Formula & System & Theory & Remark & Overall barrier to travel 10 Å from the most stable position [eV] \\
\hline
extra Ir atom in borosilicate glass with four B to 15 Si & charge state q = 0, arithmetic mean over cells & r²SCAN & not checked against measurements; the glass is a bond-switching model & 1.89 \\
Mo interstitial in a-GeO$_{2}$ & charge state q = 0, arithmetic mean over cells & r2SCAN+rVV10 on r2SCAN geometries & not checked against measurements; a learned potential made the glass; a saddle is unconfirmed; a lower path may be missing & 4.08 \\
Fe interstitial in a-HfO$_{2}$ & charge state q = +2, arithmetic mean over cells & HSE06 on r2SCAN geometries & not checked against measurements; a learned potential made the glass; a lower path may be missing & 2.84 \\
Rh interstitial in a-Al$_{2}$SiO$_{5}$ & charge state q = +1, arithmetic mean over cells & r2SCAN+rVV10 on r2SCAN geometries & not checked against measurements; a learned potential made the glass; an electronic state is unsure & 1.77 \\
single Ga interstitial in densified amorphous SiO$_{2}$ & charge state q = +1, arithmetic mean over cells & DD-PBE0 on r2SCAN geometries & not checked against measurements; the glass is a bond-switching model & 1.71 \\
one extra Rh atom in phosphosilicate glass whose P:Si atomic ratio is 1:8 & charge state q = +1, arithmetic mean over cells & r2SCAN+rVV10 on r2SCAN geometries & not checked against measurements; the glass is a bond-switching model & 1.24 \\
an extra Y atom in amorphous sp²-bonded BN & charge +1, mean over cells & PBEsol on r2SCAN geometries & not checked against measurements; the glass is a bond-switching model; may be too low, as a lower state was found; a lower path may be missing; the glass settles at the lowest site, which raises the barrier & 3.70 \\
Mo interstitial in a-Al$_{3}$O$_{3}$N & charge state q = +2, arithmetic mean over cells & DD-PBE0 on r2SCAN geometries & not checked against measurements; a learned potential made the glass; a lower path may be missing & 3.42 \\